Computed values

PW6B95-D3(BJ)//ωB97X-D3(BJ) run on post-reaction complex of the ligand exchange PtH₂F₄ + BH₃ → PtH₃F₃ + BH₂F in the gas phase, spin singlet (remark: not checked against measurements; strong spin-orbit coupling is left out) finished: enthalpy at 298 K relative to the separated reactants = -250.2 kJ/mol
r²SCAN-D4//ωB97X-D3(BJ) run on product complex of the gas-phase protolysis Rh(MeCp)(chd) + CH3SH → Rh(CH3S)(chd) + MeCpH, singlet; MeCpH: 1-methylcyclopentadiene, chd: 1,3-cyclohexadiene (remark: not checked against measurements) finished: enthalpy at 298 K relative to the separated reactants = 9.6 kJ/mol
r²SCAN-D4//ωB97X-D3(BJ) run on pre-reaction complex of the gas-phase ligand exchange RuF₅ + SiH(CH₃)₃ → RuHF₄ + SiF(CH₃)₃, 2S + 1 = 4 (remark: not checked against measurements) finished: enthalpy at 298 K relative to the separated reactants = -128.2 kJ/mol
PBE0-D3(BJ)//ωB97X-D3(BJ) run on gas-phase ZrF₄ + Si₂Cl₆ silylation product complex before separation into Zr(SiCl₃)F₃ and SiCl₃F, spin singlet (remark: not checked against measurements) finished: enthalpy at 298 K relative to the separated reactants = 48.3 kJ/mol